* Ba₂CoAuN [P4/mmm, No. 123]: HSE06 hybrid DFT (remark: without LO-TO splitting) highest optical phonon frequency at Γ 756 cm^-1
* Y₄AgAl₃ [I4/mmm, No. 139]: GGA-PBEsol frequency of the lowest Γ-point optical mode (negative values denote imaginary frequencies) 49.88 cm^-1
* ordered In₀.₂₅Ga₀.₇₅N [Pm, No. 6]: GGA-PBEsol (remark: without LO-TO splitting) highest optical phonon frequency at Γ 686 cm^-1
* Ag₂PtF₆ [R3̄, No. 148], +0.75% shear strain between [1-100] and [0001]: r2SCAN meta-GGA frequency of the lowest Γ-point optical mode (negative values denote imaginary frequencies) 46.16 cm^-1, ε∞ (isotropic average) 3.050, n∞ (orientational average) 1.746
* ZnCrF₆ [R3̄, No. 148], +2.4% uniaxial strain along [0001]: LDA+U (remark: doubtful: the cell isn't fully relaxed) net magnetic moment μ 0.25 μB/atom
* RbCdCl3 [P63/mmc], +0.75% biaxial strain in the (10-10) plane: GGA-PBEsol computed smallest valence-to-conduction band gap at the same k-point 3.450 eV
* Mn3Pb [P63/mmc]: HSE06 hybrid DFT density of electronic states g(E) within roughly 0.2 eV on either side of the Fermi level 0.460 states/eV per atom, spin polarisation near the Fermi level -48.25 %, max. atomic spin moment ms 4.366 μ_B
* AgPN₂ [I4̄2d, No. 122]: DFT-LDA effective mass of electrons 0.50 m_e
* ScInO₃ [Pnma, No. 62]: r2SCAN meta-GGA hole effective mass (harmonic mean over directions) 1.655 m_e, frequency of the highest optical mode at Γ in the computed cell 663.1 cm^-1
* BiSbSeTe2 [P2/m], -0.75% uniaxial strain along [010]: PET-OMAD-S+D3(BJ) (machine-learned potential) (remark: without LO-TO splitting) highest optical phonon frequency at Γ 166 cm^-1
* NaSr2SbO [P4/mmm]: GGA-PBEsol bulk modulus B0 50 GPa
* WC-type ruthenium monoboride, +2% biaxial strain in the (10-10) plane: HSE06 hybrid DFT V/N 10.1 Å³ per atom
* SrZrO2Te [P4mm]: GGA-PBEsol (remark: without LO-TO splitting) highest optical phonon frequency at Γ 447 cm^-1
* Ti2Cd [I4/mmm]: GGA-PBEsol frequency of the lowest Γ-point optical mode (negative values denote imaginary frequencies) 108.9 cm^-1
* Ru₄CuAl₅ [P6̄m2, No. 187]: MACE-MPA-0 (machine-learned potential) V/N 13.9 Å³ per atom
* ScMgAu₂ [P4/mmm, No. 123]: AM05 V/N 18.3 Å³ per atom
* ZnSiN₂ (zinc silicon nitride) [R3̄m, No. 166], +0.5% uniaxial strain along [0001]: r2SCAN meta-GGA a 2.819 Å, c 14.99 Å, mass density 5.868 g/cm3, average nearest-neighbor distance 1.988 Å, smallest first-neighbour distance of zinc 2.205 Å, maximum first-shell bond length around zinc 2.205 Å
* TiNbGe [I4/mmm, No. 139]: GGA-PBEsol frequency of the lowest Γ-point optical mode (negative values denote imaginary frequencies) 114.5 cm^-1
* Zr₄AgCu [Cmmm, No. 65]: r2SCAN+rVV10 V/N 20.2 Å³ per atom
* Ti₂S [P6₃/mmc, No. 194], on the lattice of Hf2S: PBEsol+DMFT maximum long-time d-shell magnetic moment in the paramagnetic phase 0.203 μ_B, maximum instantaneous local moment of a d shell 1.652 μ_B, quasiparticle mass renormalisation 1.294
* BaGaAlSe₄ [P4/nbm, No. 125], -0.75% biaxial strain in the (001) plane: HSE06 hybrid DFT computed band-gap energy 2.82 eV
* BaCdCu [P6̄m2, No. 187]: HSE06 hybrid DFT C13 19.44 GPa, C33 32.06 GPa, C44 9.24 GPa, VRH Poisson's ratio 0.403, aggregate compressional wave velocity VP 2.522 km s⁻¹, polycrystalline transverse sound velocity 1.016 km s⁻¹
* Ta₄C₂PS [P6̄m2, No. 187]: HSE06 hybrid DFT computed band-gap energy 0.00 eV
* Ba₂PbF₆ [Immm, No. 71], -0.8% biaxial strain in the (010) plane: GGA-PBEsol energy relative to the unstrained structure 0.757 meV per atom, mean in-plane normal stress in the tension-positive convention -0.822 GPa